Calculated properties

According to DFT (r2SCAN), Ba3Au5 (space group Cmcm) has a density of states at the Fermi energy including spin-orbit interaction of 0.39 per eV per atom.

At the DFT (r2SCAN) level, Sr2PdAu3 (space group Pmm2) shows a density of states at the Fermi energy including spin-orbit interaction of 0.36 per eV per atom.